Calculated properties

formula	system	theory	remark	electric quadrupole coupling constant C_Q of the O-17 nucleus [MHz]	EFG tensor asymmetry
InGaZnO₄ quenched into the amorphous state at 3 K ps⁻¹	O atom (bonded to 3 In and 1 Ga at 1.84 to 2.19 Å), defect-free, quenched sample 3	DFT-r2SCAN	such values missed their lab check; a learned potential made the glass	1.92	0.67